Calculated properties

[PBEsol] α-cristobalite SiO2(101) with 4.9 single silanols per nm², band of the symmetric Al-C stretch of CH3 bonded to Al (the lower in wavenumber of 2 such; one mode per cell) at the reacting site after the step O-SiMe3* + Al2Me6 → O-Al2Me5* + SiMe4 (earlier: SiMe3(NMe2) binds at O-H and loses NMe2 as HNMe2), 1.6 nm² cell (remark: not checked against measurements; the product may have lower forms; less sure, as it couples to atoms that were held): infrared intensity (per cell, field normal to the surface) = 1.3 km/mol